{"formula": "SnGeSe4", "sg": "I-4, No. 82", "xc": "DFT (PBE)", "lattice constant a [Å]": 6.189, "lattice constant c [Å]": 10.03}
{"formula": "Ta2NbN3", "sg": "P-6, No. 174", "xc": "DFT (PBEsol)", "lattice constant a [Å]": 5.189, "lattice constant c [Å]": 2.895}
{"formula": "face-centered cubic Na", "xc": "r2SCAN meta-GGA", "lattice constant a [Å]": 5.324, "density [g/cm³]": 1.012, "mean distance to the nearest neighbour [Å]": 3.764, "mean distance from Na to its 12 nearest neighbours [Å]": 3.764, "lab value": "a = 5.35 Å (fcc, 78 K, induced by deformation at -253 C); Na (Im-3m): density 1 g/cm³ (coarsely rounded value)"}
{"formula": "wurtzite CuI", "sg": "P63mc", "xc": "DFT (PBE)", "lattice constant a [Å]": 4.310, "lattice constant c [Å]": 7.090, "density [g/cm³]": 5.545, "mean distance to the nearest neighbour [Å]": 2.644, "shortest distance between two atoms [Å]": 2.644, "lab value": "a = 4.31 Å (wurtzite, 298 K); CuI (F-43m): density 5.63 g/cm³ (298 K)"}
{"formula": "NbW2CN2", "sg": "Cm, No. 8", "case": "tantalum at the niobium position, dopant: Ta, 25%", "xc": "DFT (PBEsol)", "lattice constant a [Å]": 7.568, "lattice constant b [Å]": 2.900, "lattice constant c [Å]": 5.780, "mean distance from the doped site to its 6 nearest neighbours [Å]": 2.198, "change in volume per atom [%]": 0.045}
{"formula": "Sc2SeTe2", "sg": "R-3m, No. 166", "xc": "PBE+D3(BJ)", "lattice constant a [Å]": 3.930, "lattice constant c [Å]": 29.05, "density [g/cm³]": 5.437, "mean distance to the nearest neighbour [Å]": 2.816, "mean spacing of the layers [Å]": 9.684}
{"formula": "InYAl2N4", "sg": "P3m1, No. 156", "xc": "DFT (PBE)", "lattice constant a [Å]": 3.396, "lattice constant c [Å]": 11.07}
{"formula": "MoAl5", "sg": "R-3c, No. 167", "case": "tungsten at the molybdenum position, dopant: W, 25%", "xc": "DFT (PBE)", "lattice constant a [Å]": 4.947, "lattice constant c [Å]": 26.32, "mean distance from the doped site to its 12 nearest neighbours [Å]": 2.794, "change in volume per atom [%]": -0.043}
{"formula": "Sn2SSe3", "sg": "P3m1, No. 156", "xc": "PBE+D3(BJ)", "lattice constant a [Å]": 3.796, "lattice constant c [Å]": 11.90}
{"formula": "AuCuSn2", "sg": "R3", "case": "Ag substituting for Au (site 1 of 3), 1 in 6", "xc": "DFT (PBEsol)", "lattice constant a [Å]": 7.356, "lattice constant c [Å]": 15.71, "mean distance from the doped site to its 8 nearest neighbours [Å]": 2.774, "change in volume per atom [%]": -0.056}
{"formula": "In4Ga2P3As3", "sg": "P1, No. 1", "xc": "DFT (PBE)", "lattice constant a [Å]": 4.190, "lattice constant b [Å]": 7.254, "lattice constant c [Å]": 11.11}
{"formula": "hexagonal Li3P", "sg": "P63/mmc", "case": "Zn substituting for Li (9-fold site), under +2% of biaxial strain in the (0001) plane, 1 in 54", "xc": "DFT (PBEsol)", "lattice constant a [Å]": 4.314, "lattice constant c [Å]": 7.490, "mean distance from the doped site to its 9 nearest neighbours [Å]": 2.674, "change in volume per atom [%]": -0.088}